Calculated properties

formula; space group; functional; result; observed
orthorhombic O3SeZn; Pnma, #62; DFT (r2SCAN); "largest phonon frequency in the Brillouin zone 798 cm^-1; ωLO,max at Γ 798 cm^-1; average phonon frequency 339 cm^-1; Debye temperature θD from the average phonon frequency 650 K; max. phononic bandgap width 126 cm^-1; E_ZPE 63.1 meV atom⁻¹"; -
Ba2CaCuMn2F14; C2/c; r2SCAN+U; "largest phonon frequency in the Brillouin zone 658 cm^-1; ωLO,max at Γ 658 cm^-1; average phonon frequency 257 cm^-1; Debye temperature θD from the average phonon frequency 493 K; max. phononic bandgap width 32 cm^-1; E_ZPE 47.8 meV atom⁻¹"; -
triclinic Gd2O14S2Te2Zn; P-1, #2; DFT (r2SCAN); "largest phonon frequency in the Brillouin zone 1223 cm^-1; ωLO,max at Γ 1223 cm^-1; average phonon frequency 418 cm^-1; Debye temperature θD from the average phonon frequency 802 K; max. phononic bandgap width 204 cm^-1; E_ZPE 77.8 meV atom⁻¹"; -
hexagonal LuO3Sc; P6_3cm, #185; DFT (r2SCAN); "largest phonon frequency in the Brillouin zone 712 cm^-1; average phonon frequency 342 cm^-1; Debye temperature θD from the average phonon frequency 657 K; max. phononic bandgap width 0 cm^-1; E_ZPE 63.7 meV atom⁻¹; specific heat at constant volume at 298 K 0.363 J/g·K"; -
cubic Al2Pd; Fm-3m, #225; DFT (r2SCAN); "largest phonon frequency in the Brillouin zone 312 cm^-1; average phonon frequency 207 cm^-1; Debye temperature θD from the average phonon frequency 397 K; max. phononic bandgap width 32 cm^-1; E_ZPE 38.5 meV atom⁻¹; specific heat at constant volume at 298 K 0.426 J/g·K"; -
monoclinic Ge2O7SrTi; C2, #5; DFT (r2SCAN); "largest phonon frequency in the Brillouin zone 909 cm^-1; ωLO,max at Γ 894 cm^-1; average phonon frequency 386 cm^-1; Debye temperature θD from the average phonon frequency 741 K; max. phononic bandgap width 77 cm^-1; E_ZPE 71.8 meV atom⁻¹"; -
hexagonal GaInO7Zn4; P6_3/mmc, #194; DFT (r2SCAN); "largest phonon frequency in the Brillouin zone 679 cm^-1; average phonon frequency 333 cm^-1; Debye temperature θD from the average phonon frequency 638 K; max. phononic bandgap width 0 cm^-1; E_ZPE 61.9 meV atom⁻¹; specific heat at constant volume at 298 K 0.458 J/g·K"; -
hexagonal AgAlO2; P6_3/mmc, #194; DFT (r2SCAN); "largest phonon frequency in the Brillouin zone 820 cm^-1; ωLO,max at Γ 820 cm^-1; average phonon frequency 391 cm^-1; Debye temperature θD from the average phonon frequency 750 K; max. phononic bandgap width 0 cm^-1; E_ZPE 72.7 meV atom⁻¹"; -
trigonal F6Rb2Tc; P-3m1, #164; DFT (r2SCAN); "largest phonon frequency in the Brillouin zone 619 cm^-1; ωLO,max at Γ 619 cm^-1; average phonon frequency 237 cm^-1; Debye temperature θD from the average phonon frequency 454 K; max. phononic bandgap width 224 cm^-1; E_ZPE 44.0 meV atom⁻¹"; -
rhombohedral O3SiSn; R-3, #148; r2SCAN+rVV10; "largest phonon frequency in the Brillouin zone 929 cm^-1; ωLO,max at Γ 929 cm^-1; average phonon frequency 456 cm^-1; Debye temperature θD from the average phonon frequency 874 K; max. phononic bandgap width 6 cm^-1; E_ZPE 84.7 meV atom⁻¹"; -
trigonal Ga2Mg2S4Se; P-3m1, #164; r2SCAN+rVV10; "largest phonon frequency in the Brillouin zone 463 cm^-1; average phonon frequency 221 cm^-1; Debye temperature θD from the average phonon frequency 425 K; max. phononic bandgap width 45 cm^-1; E_ZPE 41.2 meV atom⁻¹; specific heat at constant volume at 298 K 0.509 J/g·K"; -
Ho2Zn(SO4)2(TeO3)2; P-1; DFT (r2SCAN); "largest phonon frequency in the Brillouin zone 1228 cm^-1; ωLO,max at Γ 1228 cm^-1; average phonon frequency 424 cm^-1; Debye temperature θD from the average phonon frequency 813 K; max. phononic bandgap width 202 cm^-1; E_ZPE 78.8 meV atom⁻¹"; -
orthorhombic RhSiY; Pnma, #62; DFT (r2SCAN); "largest phonon frequency in the Brillouin zone 355 cm^-1; average phonon frequency 189 cm^-1; Debye temperature θD from the average phonon frequency 363 K; max. phononic bandgap width 56 cm^-1; E_ZPE 35.2 meV atom⁻¹; specific heat at constant volume at 298 K 0.314 J/g·K"; -
NbBr5; P-1; r2SCAN+rVV10; "largest phonon frequency in the Brillouin zone 316 cm^-1; ωLO,max at Γ 315 cm^-1; average phonon frequency 125 cm^-1; Debye temperature θD from the average phonon frequency 240 K; max. phononic bandgap width 50 cm^-1; E_ZPE 23.3 meV atom⁻¹"; -
orthorhombic As3SSc4; Cmmm, #65; DFT (r2SCAN); "largest phonon frequency in the Brillouin zone 288 cm^-1; average phonon frequency 196 cm^-1; Debye temperature θD from the average phonon frequency 375 K; max. phononic bandgap width 0 cm^-1; E_ZPE 36.4 meV atom⁻¹; specific heat at constant volume at 298 K 0.422 J/g·K"; -
monoclinic CaGa4O7; C2/c, #15; DFT (r2SCAN); "largest phonon frequency in the Brillouin zone 834 cm^-1; ωLO,max at Γ 834 cm^-1; average phonon frequency 375 cm^-1; Debye temperature θD from the average phonon frequency 719 K; max. phononic bandgap width 89 cm^-1; E_ZPE 69.7 meV atom⁻¹"; -
trigonal F2MnO6S2; P-3, #147; r2SCAN+U+rVV10; "largest phonon frequency in the Brillouin zone 1347 cm^-1; ωLO,max at Γ 1347 cm^-1; average phonon frequency 489 cm^-1; Debye temperature θD from the average phonon frequency 938 K; max. phononic bandgap width 229 cm^-1; E_ZPE 90.9 meV atom⁻¹"; -
rhombohedral Br3IrTe6; R-3c, #167; r2SCAN+rVV10; "largest phonon frequency in the Brillouin zone 185 cm^-1; ωLO,max at Γ 185 cm^-1; average phonon frequency 111 cm^-1; Debye temperature θD from the average phonon frequency 213 K; max. phononic bandgap width 0 cm^-1; E_ZPE 20.7 meV atom⁻¹"; -
tetragonal SSe4Sr5; I4/mmm, #139; r2SCAN+rVV10; "largest phonon frequency in the Brillouin zone 260 cm^-1; ωLO,max at Γ 260 cm^-1; average phonon frequency 128 cm^-1; Debye temperature θD from the average phonon frequency 245 K; max. phononic bandgap width 0 cm^-1; E_ZPE 23.8 meV atom⁻¹"; -
rhombohedral CdMgSSe; R3m, #160; r2SCAN+rVV10; "largest phonon frequency in the Brillouin zone 356 cm^-1; ωLO,max at Γ 356 cm^-1; average phonon frequency 182 cm^-1; Debye temperature θD from the average phonon frequency 350 K; max. phononic bandgap width 11 cm^-1; E_ZPE 33.9 meV atom⁻¹"; -
γ-InSe; R3m, #160; r2SCAN+rVV10; "largest phonon frequency in the Brillouin zone 228 cm^-1; average phonon frequency 131 cm^-1; Debye temperature θD from the average phonon frequency 250 K; max. phononic bandgap width 40 cm^-1; E_ZPE 24.3 meV atom⁻¹; specific heat at constant volume at 298 K 0.247 J/g·K"; InSe (hexagonal): Debye temperature = 190 K
VSbO4; P21/c; DFT (r2SCAN); "largest phonon frequency in the Brillouin zone 769 cm^-1; ωLO,max at Γ 766 cm^-1; average phonon frequency 403 cm^-1; Debye temperature θD from the average phonon frequency 773 K; max. phononic bandgap width 0 cm^-1; E_ZPE 75.0 meV atom⁻¹"; -
Y2Zn17; R-3m; DFT (r2SCAN); "largest phonon frequency in the Brillouin zone 273 cm^-1; average phonon frequency 141 cm^-1; Debye temperature θD from the average phonon frequency 270 K; max. phononic bandgap width 0 cm^-1; E_ZPE 26.2 meV atom⁻¹; specific heat at constant volume at 298 K 0.352 J/g·K"; -
hexagonal Cl9K3Mo2; P6_3/m, #176; r2SCAN+U+rVV10; largest phonon frequency in the Brillouin zone 351 cm^-1; -